First-principles data

According to one-shot HSE06 on r2SCAN+rVV10 orbitals and geometries, a vacuum-separated ZrO2 (001) slab containing 6 cation layers and constructed from the monoclinic structure (space group P21/c) (2×1 cell, bare, doped with 1 Si for Zr per 54 Å² cell, dopants in the middle layers) (remark: not checked against measurements; the doped film is only metastable; the k-mesh can miss a band edge) has an ionisation energy (mean of both faces) of 8.89 eV, an electron affinity (mean of both faces) of 3.38 eV and a calculated band gap (counting any surface states) of 5.5 eV.
At the r2SCAN+rVV10 level, a free-standing (100) slab of antipolar orthorhombic (Pbca) Hf0.5Zr0.5O2 with 6 cation layers (indexed on a 10.0 × 5.2 × 5.1 Å cell, Hf and Zr in alternate planes, with 1 NH3 taken up on each face per 27 Å² cell) (remark: the same calculation in HSE06 missed its lab check; sensitive to the arrangement of H; the k-mesh can miss a band edge) shows an ionisation energy (from the bulk band edge, mean of both faces) of 5.78 eV.
According to r2SCAN+rVV10, a free-standing (100) slab of polar orthorhombic (Pca21) Hf0.5Zr0.5O2 with 6 cation layers (polar axis c, Hf and Zr in alternate planes, 1×2 cell, bare, doped with 1 La for Hf and 1 F for O per 51 Å² cell, dopants in the middle layers) (remark: not checked against measurements; the k-mesh can miss a band edge) has an ionisation energy (face with the higher vacuum level before doping) of 7.49 eV, an ionisation energy (face with the lower vacuum level before doping) of 7.65 eV, an electron affinity (face with the higher vacuum level before doping) of 3.35 eV, an electron affinity (face with the lower vacuum level before doping) of 3.50 eV and a calculated band gap (counting any surface states) of 4.1 eV.
At the r2SCAN+rVV10 level, a vacuum-separated HfO2 (001) slab containing 6 cation layers and constructed from the monoclinic structure (space group P21/c) (2×1 cell, bare, doped with 1 Nb for Hf and 1 N for O per 53 Å² cell, dopants in the second cation layer) (remark: not checked against measurements; the k-mesh can miss a band edge) shows an ionisation energy (face near the dopants) of 7.25 eV, an ionisation energy (far face) of 7.40 eV, an electron affinity (face near the dopants) of 3.84 eV, an electron affinity (far face) of 3.99 eV and a calculated band gap (counting any surface states) of 3.4 eV.
At the one-shot HSE06 on r2SCAN+rVV10 orbitals and geometries level, an isolated slab with 6 metal-atom layers built from bulk P42/nmc Hf0.5Zr0.5O2 in the (101) orientation (indexed on a 3.6 × 3.6 × 5.2 Å cell, Hf and Zr in alternate planes, bare, doped with 2 Sm for Hf and 1 O vacancy per 45 Å² cell, dopants in the outermost cation layer) (remark: not checked against measurements; the doped film is only metastable; the k-mesh can miss a band edge; 4f levels left out) shows an ionisation energy (face near the dopants) of 7.65 eV, an ionisation energy (far face) of 7.87 eV, an electron affinity (face near the dopants) of 2.04 eV, an electron affinity (far face) of 2.26 eV and a calculated band gap (counting any surface states) of 5.6 eV.
According to one-shot HSE06 on r2SCAN+rVV10 orbitals and geometries, a free-standing (101) film of 6 cation layers cut from anatase (I41/amd) TiO2 (2×1 cell, bare, doped with 2 Gd for Ti and 1 O vacancy per 39 Å² cell, dopants in the middle layers) (remark: not checked against measurements; the k-mesh can miss a band edge; 4f levels left out) has an ionisation energy (face with the higher vacuum level) of 8.40 eV and an ionisation energy (face with the lower vacuum level) of 8.14 eV.
According to one-shot HSE06 on r2SCAN+rVV10 orbitals and geometries, an isolated TiO2(101) slab of 6 cation layers cleaved from bulk anatase (I41/amd) (2×1 cell, bare, doped with 2 In for Ti and 1 O vacancy per 39 Å² cell, dopants in the second cation layer) (remark: not checked against measurements; the k-mesh can miss a band edge) has an ionisation energy (face near the dopants) of 7.80 eV and an ionisation energy (far face) of 8.30 eV.
According to one-shot HSE06 on r2SCAN+rVV10 orbitals and geometries, a (100)-cut slab of B1-MgO (Fm-3m) with 7 cationic layers and vacuum on both sides (3×3 cell, bare, doped with 1 Sr for Mg per 79 Å² cell, dopants in the second cation layer) (remark: not checked against measurements; the k-mesh can miss a band edge) has an ionisation energy (face near the dopants) of 6.29 eV, an ionisation energy (far face) of 6.25 eV, an electron affinity (face near the dopants) of 1.21 eV, an electron affinity (far face) of 1.17 eV and a calculated band gap (counting any surface states) of 5.1 eV.
At the one-shot HSE06 on r2SCAN+rVV10 orbitals and geometries level, an isolated slab with 6 metal-atom layers built from bulk P42/nmc ZrO2 in the (101) orientation (indexed on a 3.6 × 3.6 × 5.2 Å cell, 1×2 cell, bare, doped with 2 Al for Zr and 1 O vacancy per 91 Å² cell, dopants in the middle layers) (remark: not checked against measurements; the k-mesh can miss a band edge) shows an ionisation energy (face with the higher vacuum level) of 8.07 eV, an ionisation energy (face with the lower vacuum level) of 7.81 eV, an electron affinity (face with the higher vacuum level) of 2.63 eV, an electron affinity (face with the lower vacuum level) of 2.36 eV and a calculated band gap (counting any surface states) of 5.4 eV.
According to one-shot HSE06 on r2SCAN+rVV10 orbitals and geometries, a free-standing (111) slab of polar orthorhombic (Pca21) Hf0.5Zr0.5O2 with 6 cation layers (polar axis c, Hf and Zr in alternate planes, with 1 × (OH⁻ added on the positive face and H⁺ added on the negative face), doped with 2 Y for Hf and 1 O vacancy per 45 Å² cell, dopants in the outermost cation layer at the polarization's negative face) (remark: not checked against measurements; includes a lasting rearrangement of the host; sensitive to the arrangement of H; the k-mesh can miss a band edge) has an ionisation energy (polarization's positive face) of 7.35 eV, an ionisation energy (polarization's negative face) of 5.79 eV, an electron affinity (polarization's positive face) of 2.52 eV, an electron affinity (polarization's negative face) of 0.97 eV and a calculated band gap (counting any surface states) of 4.8 eV.
At the r2SCAN+rVV10 level, a free-standing (110) film of 4 cation layers cut from rutile (P42/mnm) SnO2 (2×1 cell, with 2 × (O added as a peroxide) on each face per 43 Å² cell) (remark: the same calculation in HSE06 missed its lab check; the k-mesh can miss a band edge) shows an ionisation energy (from the bulk band edge, mean of both faces) of 8.54 eV.
According to one-shot HSE06 on r2SCAN+rVV10 orbitals and geometries, a substrate-free GeO2 film (tetragonal rutile, P42/mnm) with (110) orientation and 4 layers of cations (2×1 cell, with 1 × (O added as a peroxide) on each face per 36 Å² cell) (remark: not checked against measurements; the k-mesh can miss a band edge) has an ionisation energy (mean of both faces) of 9.16 eV, an electron affinity (mean of both faces) of 5.82 eV and a calculated band gap (counting any surface states) of 3.3 eV.
At the one-shot HSE06 on r2SCAN+rVV10 orbitals and geometries level, a free-standing (001) film of 6 cation layers cut from polar orthorhombic (Pca21) ZrO2 (polar axis c, 1×2 cell, with 2 × (OH⁻ added on the positive face and H⁺ added on the negative face), doped with 2 Sc for Zr and 1 O vacancy per 53 Å² cell, dopants in the outermost cation layer at the polarization's negative face) (remark: not checked against measurements; sensitive to the arrangement of H; the k-mesh can miss a band edge) shows an ionisation energy (polarization's positive face) of 7.30 eV, an ionisation energy (polarization's negative face) of 6.34 eV, an electron affinity (polarization's positive face) of 2.27 eV, an electron affinity (polarization's negative face) of 1.31 eV and a calculated band gap (counting any surface states) of 5.0 eV.
According to r2SCAN+rVV10, an isolated slab with 6 metal-atom layers built from bulk P42/nmc ZrO2 in the (101) orientation (indexed on a 3.6 × 3.6 × 5.2 Å cell, bare, doped with 1 Ba for Zr and 1 O vacancy per 45 Å² cell, dopants in the outermost cation layer) (remark: not checked against measurements; the k-mesh can miss a band edge) has an ionisation energy (face near the dopants) of 5.68 eV, an ionisation energy (far face) of 6.92 eV, an electron affinity (face near the dopants) of 1.65 eV, an electron affinity (far face) of 2.89 eV and a calculated band gap (counting any surface states) of 4.0 eV.